Simulation summary

Calculations on BaSr2Mn2Si4O14 in C2 with optPBE-vdW yield a net moment of 0.3 μB/atom.

Calculations on CrBr2 (chromium(II) bromide) in No. 136 with r2SCAN+SOC yield a net moment of 1.3 μB/atom.